pristine Mo(110), surface Mo atom (bonded to 10 Mo, and to C and O of the adsorbate; 0.1 Å above the adsorbate-free surface's top heavy atom; one of 6 alike) beside the adsorbed product of the step W(CO)6 → W(CO)5* + CO*, surface concentration Γ = 0.89 nm⁻² / r2SCAN+rVV10 (remark: the product may have lower forms) / shortest Mo–Mo bond 2.61 Å / longest Mo–Mo bond 3.21 Å / length of the Mo-C bond to the adsorbed species 2.18 Å / length of the Mo-O bond to the adsorbed species 2.36 Å